Calculations on YRhPdZn (space group #216) with SevenNet-0 (machine-learned potential) yield a lowest optical phonon at the zone centre (negative if imaginary) of 80.56 cm⁻¹.